Calculated properties

## Y₅AgZn₂ [Fmmm], calcium substitutional on yttrium (Ca_Y) (15-fold site), 1/20 substitution
r2SCAN results
DOS within ~0.4 eV of EF: 1.030 states/eV per atom

## W₃VS₆Se₂ [Imm2], neutral sulfur antisite on the selenium site (S_Se), supercell of 24 atoms
LDA results
DOS within ~0.4 eV of EF: 0.303 states/eV per atom

## TaMo₃Se₈ [Pm]
r2SCAN results
DOS within ~0.4 eV of EF: 0.305 states/eV per atom

## Hf₈C₅N₃ [R-3m], neutral carbon monovacancy (V_C) (site 2 of 3), supercell of 32 atoms
HISS results
DOS within ~0.4 eV of EF: 0.177 states/eV per atom

## hexagonal BaFeO₃, cobalt substitutional on iron (Co_Fe) (site 2 of 2), 1/6 substitution
PBEsol+SOC results
DOS within ~0.4 eV of EF: 0.280 states/eV per atom
cell spin magnetic moment: 18.98 Bohr magnetons
maximum site-projected spin moment: 3.569 Bohr magnetons
magnitude of the largest atomic orbital magnetic moment: 0.062 Bohr magnetons

## IrCo₄Cu₃Al₈ [Pmm2], palladium substitutional on copper (Pd_Cu) (next to 8 Al, 5 Cu and 1 Ir), 1/6 substitution
HSE06 results
DOS within ~0.4 eV of EF: 0.235 states/eV per atom
spin polarization near the Fermi level: -3.50 %
cell spin magnetic moment: 7.649 Bohr magnetons
maximum site-projected spin moment: 1.395 Bohr magnetons

## Zr₅CoSb₃ [P6₃/mcm], copper substitutional on cobalt (Cu_Co), 1/4 substitution
HSE06 results
DOS within ~0.4 eV of EF: 0.489 states/eV per atom

## Zr₂AuAl₂ [C2/m], palladium substitutional on gold (Pd_Au), dopant: Pd, 25%
mBEEF results
DOS within ~0.4 eV of EF: 0.634 states/eV per atom

## TaWCN [P-6m2]
v2-sregTM results
DOS within ~0.4 eV of EF: 0.183 states/eV per atom

## Ca₅GaGe₂ [I4/mcm], antimony substitutional on germanium (Sb_Ge), 1/8 substitution
PBEsol results
DOS within ~0.4 eV of EF: 0.608 states/eV per atom

## spinel Mg₂VO₄
optB88-vdW results
DOS within ~0.4 eV of EF: 0.371 states/eV per atom
spin polarization near the Fermi level: 99.88 %
maximum site-projected spin moment: 0.953 Bohr magnetons

## YZn₂Al₂ [I4/mmm], indium substitutional on aluminum (In_Al), dopant: In, 25%
PBEsol results
DOS within ~0.4 eV of EF: 0.270 states/eV per atom